formula  case  theory  remark  quadrupole coupling C_Q of ¹⁷O [MHz]
amorphous InGaZnO4  O atom (bonded to 1 In and 2 Ga; 2.85 Å from the defect) at interstitial H (charge -1; as H on metal; nearest metals In at 1.8 Å, In at 2.0 Å, Ga at 3.0 Å, Ga at 3.0 Å and In at 3.1 Å)  HSE06 on r2SCAN geometries  such values missed their lab check; a learned potential made the glass; usually not the lowest form at this charge; includes a lasting rearrangement of the glass  5.54